DFT results

PBE+U gives the barium copper hafnium oxide BaCuHfO4 (I4mm, #107) a near-Fermi-level density of states (DOS, window half-width ≈ 0.2 eV) of 0.093 states/eV per atom. revPBE predicts that intermetallic Li2Ga (P6_3/mmc, #194) (keeping the Ti2Ga lattice) has a near-Fermi-level density of states (DOS, window half-width ≈ 0.2 eV) of 0.350 states/eV per atom.